tetragonal hafnium monocarbide in I4/mmm, No. 139, S-for-C substitution (S_C), under +0.5% of biaxial strain in the (001) plane, 1 in 16
functional: DFT-LDA
density of states within about 0.4 eV of the Fermi level: 0.174 states/eV per atom

monoclinic SnGe9 in Cm, No. 8, neutral Ge vacancy (V_Ge) (site 3 of 9), 30-atom cell
functional: r2SCAN meta-GGA
density of states within about 0.4 eV of the Fermi level: 0.177 states/eV per atom

orthorhombic AuCuAl4 in Cccm, No. 66
functional: WC
density of states within about 0.4 eV of the Fermi level: 0.344 states/eV per atom

Ag2Mg3Zn in P63/mmc
functional: r2SCAN meta-GGA
density of states within about 0.4 eV of the Fermi level: 0.250 states/eV per atom
highest zone-centre vibration of the computed cell: 413.1 cm⁻¹

tetragonal InGaScSb3 in I4mm, No. 107, Hg-for-In substitution (Hg_In), 1 in 5
functional: r2SCAN+rVV10
density of states within about 0.4 eV of the Fermi level: 0.430 states/eV per atom

SrPdPt in Imma
functional: r2SCAN+rVV10
density of states within about 0.4 eV of the Fermi level: 0.477 states/eV per atom

trigonal TaWS3Se in P3m1, No. 156
functional: rev-vdW-DF2
remark: doubtful
density of states within about 0.4 eV of the Fermi level: 0.351 states/eV per atom

hexagonal HfZr3Nb2N6 in P-6m2, No. 187, neutral N vacancy (V_N) (site 1 of 3), 48-atom cell
functional: DFT (PBEsol)
density of states within about 0.4 eV of the Fermi level: 0.345 states/eV per atom

orthorhombic TiTaC in Imma, No. 74, neutral native Ta interstitial (Ta_i), 24-atom cell
functional: DFT (PBEsol)
density of states within about 0.4 eV of the Fermi level: 0.565 states/eV per atom

cubic Ba2TiRuO6 in Fm-3m, No. 225, vanadium-for-Ti substitution, 1 in 4
functional: DFT (PBEsol)
density of states within about 0.4 eV of the Fermi level: 0.311 states/eV per atom
spin polarisation near the Fermi level: -46.83 %
net spin moment of the cell: 6.992 μB
largest spin moment on one atom: 1.048 μB

monoclinic Ti4Si3Ge in P2/m, No. 10
functional: PBE+SOC
density of states within about 0.4 eV of the Fermi level: 0.581 states/eV per atom

hexagonal CuAl in P-6m2, No. 187, Pb-for-Cu substitution (Pb_Cu), 1 in 18
functional: r2SCAN meta-GGA
density of states within about 0.4 eV of the Fermi level: 0.306 states/eV per atom